Simulation summary

CuRu3 (Pm-3m), (111) surface, 6.5 Å film
functional: GGA-PBEsol
work function: 5.14 eV

hexagonal Ta2NbC3(10-11) (No. 189), 10.0 Å film
functional: PW91
work function: 4.76 eV

tetragonal MoGeSi(110) (No. 107), 4.6 Å film
functional: GGA-PBE
work function: 4.21 eV

TaWN2 (P3m1), (11-20) surface, 4.6 Å film
functional: GGA-PBEsol
work function: 3.42 eV

tetragonal GaAl2N2As(100) (No. 119), 8.4 Å film
functional: GGA-PBEsol
work function: 3.72 eV

tetragonal Li2GaPTe(110) (No. 123), 5.0 Å film
functional: LDA
work function: 5.19 eV

orthorhombic HfTiSi4(110) (No. 22), 4.2 Å film
functional: GGA-PBE
work function: 3.61 eV

WC-type niobium mononitride(11-20), 5.9 Å film
functional: GGA-PBE
work function: 3.59 eV
lab value: NbN (phase not stated): work function = 3.92 eV

rhombohedral AgAl(11-20) (No. 166), 10.2 Å film
functional: PW91
work function: 4.30 eV

orthorhombic Pt2SnSi(100) (No. 31), 5.4 Å film
functional: r²SCAN
work function: 4.62 eV

orthorhombic TiGeSi(100) (No. 43), 3.7 Å film
functional: GGA-PBEsol
work function: 3.98 eV

MnP-type nickel monosilicide(100) (No. 62), 7.7 Å film
functional: GGA-PBE
work function: 4.75 eV
lab value: NiSi (Pnma): work function = 4.82 eV